Calculated properties

transition-state theory on optB88-vdW//r2SCAN+rVV10 run on clean Ru(0001), reaction HfCp(NMe2)3 → C11H22HfN3* + H* (by C-H scission; HfCp(NMe2)3 = (cyclopentadienyl)tris(dimethylamido)hafnium) at a full inhibitor layer of butanethiol (bound by BuSH → C4H9S* + ½ H2; 5.7 per nm²), less one molecule per cell,, supercell area 1.57 nm², p_gas = 10 Pa (remark: not checked against measurements; a higher saddle may lie on the way; an unconfirmed saddle; with estimated vibrations) finished: Arrhenius activation energy Ea with the adsorbed state as initial state, T = 250 °C = 2.28 eV, log10 of the forward rate constant from the adsorbed state (s⁻¹) at 250 °C = -13.7, log10 of the reaction probability per impingement at T = 250 °C = -24.9
transition-state theory on r2SCAN+rVV10 run on amorphous SiO2 surface bearing 4.1 OH groups per nm², reaction O-H* + MoOCl4 → O-MoOCl3* + HCl, supercell area 1.45 nm², p_gas = 10 Pa (remark: this method missed its lab check on sticking probabilities; one patch of a glass that a learned potential made; the slab has a lower form) finished: Arrhenius activation energy Ea with the adsorbed state as initial state, T = 250 °C = 0.40 eV, log₁₀ of the Arrhenius prefactor for the surface reaction starting from the adsorbed state, in s⁻¹, at 250 °C = 12.3, log10 of the forward rate constant from the adsorbed state (s⁻¹) at 250 °C = 8.4, base-10 logarithm of the reverse rate coefficient in s⁻¹ at 250 °C = 11.7, log10 of the reaction probability per impingement at T = 250 °C = -1.2
transition-state theory on r2SCAN+rVV10 run on NH2/NH-terminated amorphous Si3N4 (4.3 NH2/nm², 4.3 NH/nm²), reaction [C5H7O2]* + HfCp2Cl2 → Cl* + [C5H7O2]Hf(C5H5)2Cl (HfCp2Cl2 = dichlorobis(cyclopentadienyl)hafnium) at a full inhibitor layer of acetylacetone (enol) (bound by Hacac + NH2* → C5H7O2* + NH3; 3.4 per nm²), supercell area 1.16 nm², p_gas = 10 Pa (remark: not checked against measurements; from a constrained structure, not a true saddle; its edge-sharing tetrahedra may be unusually reactive; one patch of a glass that a learned potential made; the slab has a lower form; with estimated vibrations) finished: Arrhenius activation energy Ea with the adsorbed state as initial state, T = 250 °C = 5.72 eV, log₁₀ of the Arrhenius prefactor for the surface reaction starting from the adsorbed state, in s⁻¹, at 250 °C = 11.3, log10 of the forward rate constant from the adsorbed state (s⁻¹) at 250 °C = -43.7, log10 of the reaction probability per impingement at T = 250 °C = -55.4
transition-state theory on rev-vdW-DF2//r2SCAN+rVV10 run on bare TiN(100), reaction Hf(NMe2)4 → C8H23HfN4* + H* (by C-H scission, on the surface's metal atoms; Hf(NMe2)4 = tetrakis(dimethylamido)hafnium) at a full inhibitor layer of acetic acid (bound by AcOH → C2H3O2* + ½ H2; 5.6 per nm²), 1.78 nm² cell, gas at 10 Pa (remark: not checked against measurements; from a constrained structure, not a true saddle; its electronic state is in doubt; with estimated vibrations) finished: Arrhenius activation energy Ea with the adsorbed state as initial state, T = 250 °C = 3.07 eV, log10 of the forward rate constant from the adsorbed state (s⁻¹) at 250 °C = -21.8
transition-state theory on optB88-vdW//r2SCAN+rVV10 run on clean Mo(110), reaction Mo(PhEt)2 → C16H19Mo* + H* (by C-H scission; Mo(PhEt)2 = bis(ethylbenzene)molybdenum) at a full inhibitor layer of butylphosphonic acid (bound by BuPO3H2 → PC4H10O3* + ½ H2; 5.9 per nm²), less one molecule per cell,, supercell area 1.54 nm², p_gas = 10 Pa (remark: not checked against measurements; a structure isn't fully relaxed; from a constrained structure, not a true saddle; the reference layer relaxed to a lower form; with estimated vibrations) finished: Arrhenius activation energy Ea with the adsorbed state as initial state, T = 250 °C = 4.79 eV, log10 of the forward rate constant from the adsorbed state (s⁻¹) at 250 °C = -33.7, log10 of the reaction probability per impingement at T = 250 °C = -45.9
transition-state theory on r2SCAN+rVV10 run on Cu2O(100) with bridging OH at an areal density of 5.6/nm², standing in for copper's native oxide, reaction O-H* + MoCl5 → O-MoCl4* + HCl at a full inhibitor layer of butanethiol (bound by BuSH + OH* → C4H9S* + H2O; 5.6 per nm²), less one molecule per cell,, supercell area 1.43 nm², p_gas = 10 Pa (remark: not checked against measurements; with estimated vibrations) finished: Arrhenius activation energy Ea with the adsorbed state as initial state, T = 400 °C = 1.12 eV, log₁₀ of the Arrhenius prefactor for the surface reaction starting from the adsorbed state, in s⁻¹, at 400 °C = 13.2, log10 of the forward rate constant from the adsorbed state (s⁻¹) at 400 °C = 4.8, base-10 logarithm of the reverse rate coefficient in s⁻¹ at 400 °C = 10.5, log10 of the reaction probability per impingement at T = 400 °C = -0.8
transition-state theory on optB88-vdW//r2SCAN+rVV10 run on clean Cu(111), reaction HfCl4 → HfCl3* + Cl* at a full inhibitor layer of hexafluoroacetylacetone (enol) (bound by Hhfac → C5HO2F6* + ½ H2; 2.7 per nm²), less one molecule per cell,, supercell area 1.48 nm², p_gas = 10 Pa (remark: not checked against measurements; the inhibitors move aside, over an unknown barrier; with estimated vibrations) finished: Arrhenius activation energy Ea with the adsorbed state as initial state, T = 250 °C = 0.30 eV, log10 of the forward rate constant from the adsorbed state (s⁻¹) at 250 °C = 10.2, base-10 logarithm of the reverse rate coefficient in s⁻¹ at 250 °C = 11.3, log10 of the one-way (forward) rate per site in s⁻¹ at 250 °C, with no reverse reaction = 4.1
transition-state theory on HSE06-D3(BJ)//r2SCAN+rVV10 run on amorphous HfO2 surface bearing 6.7 OH groups per nm², reaction O-H* + HfCl4 → O-HfCl3* + HCl at a full inhibitor layer of butanethiol (bound by BuSH + OH* → C4H9S* + H2O; 3.3 per nm²), supercell area 1.19 nm², p_gas = 10 Pa (remark: not checked against measurements; from a constrained structure, not a true saddle; one patch of a glass that a learned potential made; with estimated vibrations) finished: Arrhenius activation energy Ea with the adsorbed state as initial state, T = 250 °C = 0.77 eV, log10 of the forward rate constant from the adsorbed state (s⁻¹) at 250 °C = 5.7, log10 of the reaction probability per impingement at T = 250 °C = 0.0